Calculated properties

compound & space group & system & method & remark & result & experiment \\
\hline
Ag5PO4F2 & Amm2 & +3% uniaxial strain along [100], other dimensions held & DFT-r2SCAN & - & calculated minimum direct band gap 0.584 eV & - \\
Mg2Cd2ZnTe5 & Imm2 & - & DFT-HSE06 & - & calculated minimum direct band gap 2.211 eV; median of the optical transition energies 5.399 eV & - \\
Cs₂MgSnSe₄ & I4̄2m & - & DFT-HSE06 & - & calculated minimum direct band gap 2.930 eV; reciprocal of the direction-averaged inverse hole effective mass 0.719 mₑ & - \\
La₂Y₃LuO₉ & P3m1 & -1.2% uniaxial strain parallel to [0001] & HSE06@PBE & - & calculated minimum direct band gap 5.722 eV & - \\
zinc aluminate spinel & Fd3̄m & - & LDA (VWN) & - & calculated minimum direct band gap 4.020 eV & - \\
Mg₄Nb₂O₉ & P321 & ordered P321 structure with 50% unlike-atom pairs & DFT-HSE06 & - & calculated minimum direct band gap 1.630 eV; total-energy difference E − E(ordered P3̄c1) 149.6 meV per atom & - \\
Sr2BiSbO4BrCl & Pm & at 2 GPa & HSE12s & - & calculated minimum direct band gap 4.830 eV & - \\
Sc2GeO4 & Fd-3m & at 16 GPa & optB88-vdW & - & calculated minimum direct band gap 2.144 eV & - \\
Nb₃VO₈F₄ & Pmm2 & same cell size and shape as TaNb₃O₈F₄ & WC & - & calculated minimum direct band gap 1.630 eV & - \\
La₂PbZrO₆ & R3 & - & r2SCANh & - & calculated minimum direct band gap 4.171 eV; median of the optical transition energies 8.156 eV & - \\
Au2As2SeS & Pc & - & HSE06+D3(BJ) & - & calculated minimum direct band gap 1.135 eV & - \\
InSiTe₃ & - & 2D slab, isotropic in-plane strain of -3% & GW (G₀W₀@r2SCAN) & - & calculated minimum direct band gap 1.963 eV & - \\
CrNiF6 & R-3 & -2% biaxial strain in the (0001) plane & DFT-r2SCAN & - & calculated minimum direct band gap 0.499 eV & - \\
C₂F₆Se & P2₁/m & - & mBEEF & - & calculated minimum direct band gap 3.381 eV & - \\
SrAg₂SnS₃Se & P1 & +1.5% uniaxial strain parallel to [010] & DFT-HSE06 & - & calculated minimum direct band gap 1.873 eV; strain energy 0.347 meV per atom; tension-positive uniaxial stress 0.304 GPa & - \\
TaCl₃Br & C2/m & - & evGW0@r2SCAN & - & calculated minimum direct band gap 2.942 eV & - \\
ordered Mo₀.₇₅W₀.₂₅O₃ & Cm & under biaxial strain of +1% in the (001) plane & DFT-HSE06 & - & calculated minimum direct band gap 3.150 eV & - \\
HgCd₃Zn₄Te₈ & R3m & - & DFT-HSE06 & - & calculated minimum direct band gap 1.369 eV & - \\
Cd₅BeSSe₅ & P3m1 & - & DFT (LDA) & - & calculated minimum direct band gap 0.581 eV & - \\
CsKAs₃ & Fmmm & - & DFT-PBEsol & doubtful: the gap is so narrow that the bands may be crossed or inverted & calculated minimum direct band gap 0.411 eV & - \\
B₅AlN₄P₂ & R3 & under biaxial strain of -1% in the (0001) plane & DFT-r2SCAN & - & calculated minimum direct band gap 2.952 eV & - \\
CuAu-type copper indium sulfide & - & - & DFT-HSE06 & - & calculated minimum direct band gap 1.166 eV; median of the optical transition energies 6.316 eV & CuInS2 (chalcopyrite, I-42d): band gap 1.53 eV (300 K) \\
MgTl₂CdF₆ & P4/mmm & under 6 GPa & GAM & - & calculated minimum direct band gap 3.935 eV & - \\
MgSn2Cl6 & C2/m & - & DFT-HSE06 & - & calculated minimum direct band gap 4.266 eV; reciprocal of the direction-averaged inverse hole effective mass 1.937 mₑ & - \\
La₂ScAlO₆ & C2/m & - & GW (G₀W₀@HSE06) & - & calculated minimum direct band gap 5.946 eV & - \\
C10H8Br2F2Sb2Pt & P-1 & +2% biaxial strain in the (100) plane, other dimensions held & HSE06+D3 & - & calculated minimum direct band gap 0.965 eV; strain energy 0.717 meV per atom; average in-plane stress (σ_xx + σ_yy)/2 (tensile > 0) 0.521 GPa & - \\
Mg₂Zr₃O₈ & C2/m & - & DFT-HSE06 & - & calculated minimum direct band gap 5.597 eV & - \\
C₄H₄O₂ & P2₁ & - & HLE17 & - & calculated minimum direct band gap 4.092 eV & - \\
ZnCu₂SiTe₃S & Pc & - & M06-SX & - & calculated minimum direct band gap 1.407 eV; median of the optical transition energies 5.184 eV & - \\
Ge2Sn3ZnO6 & P4mm & - & DFT-HSE06 & - & calculated minimum direct band gap 1.669 eV & - \\
AuAlSnSe₄ & I4̄ & - & r2SCAN0 & - & calculated minimum direct band gap 2.451 eV; median of the optical transition energies 6.252 eV & - \\
ordered Ge₀.₅Si₀.₅O₂ & P4̄2₁m & under biaxial strain of +1.6% in the (001) plane, other dimensions fixed & HSE06@PBE & - & calculated minimum direct band gap 4.732 eV & - \\